| formula | space group | method | result |
|---|---|---|---|
| FeSi2V | Immm | r2SCAN | mean Bader charge (V) 1.03 e; mean Bader charge (Fe) -0.56 e; mean Bader charge (Si) -0.24 e |
| InSbTe3 | P21/m | r2SCAN+rVV10 | mean Bader charge (In) 0.87 e; mean Bader charge (Sb) 0.61 e; mean Bader charge (Te) -0.49 e |
| Ti3TcRh2 | P4/mmm | r2SCAN | mean Bader charge (Ti) 1.41 e; mean Bader charge (Tc) -1.37 e; mean Bader charge (Rh) -1.43 e |
| MgBeS2 | Cm | r2SCAN | mean Bader charge (Mg) 1.67 e; mean Bader charge (Be) 1.68 e; mean Bader charge (S) -1.67 e |